Simulation summary

- monoclinic HfTiSi4N8 (space group Pm, No. 6): PET-OMAD-S (machine-learned potential) volume per atom 11.8 A^3/atom
- monoclinic HfNbSe4 (space group P2/m, No. 10), under 3 GPa: PBE+D3(BJ) density of states N(E) averaged over approximately EF ± 0.2 eV 0.420 states/eV per atom
- cubic perovskite PbSnO3 (space group Pm-3m), at 5 GPa: PBE Voigt–Reuss–Hill shear modulus 88.39 GPa, Young's modulus E in the Hill approximation 223.0 GPa, elastic stiffness c11 280.1 GPa, elastic stiffness c12 93.81 GPa, elastic stiffness c44 85.36 GPa
- NiAs-type MoN (space group P63/mmc), -4.5% uniaxial strain along [0001]: PET-OMAD-S (machine-learned potential) E_strain 35.98 meV/atom, uniaxial stress σ (positive in tension) -26.57 GPa
- monoclinic Co3Pd (space group C2/m, No. 12), spin-unpolarized: LDA (VWN) (remark: doubtful: it includes the strain energy of another functional's geometry) E − E(FM start) 174.1 meV per Co atom
- hexagonal ordered MnP0.5As0.5 (space group P-6m2, No. 187): LDA density of states N(E) averaged over approximately EF ± 0.2 eV 0.707 states/eV per atom, avg. Fermi velocity vF 3.278 10⁵ m/s, spin polarization ratio near the Fermi energy -15.90 %, largest atomic spin magnetic moment 2.408 Bohr magnetons
- half-Heusler MgCuSb (space group F-43m, No. 216), +0.75% isotropic strain within the (001) plane: AM05 softest optical mode frequency at q = 0 (negative if unstable) 165.9 1/cm
- orthorhombic Ba2SrTi3O9 (space group Cmmm, No. 65), under 4 GPa: PBE (remark: doubtful) hole effective mass (harmonic mean over directions) 1.175 m_0